## atomic F adsorbed on bare Cu(111), coverage 1.14 per nm²
vdW-DF2 results
shortest adsorbate–surface F–Cu distance: 2.12 Å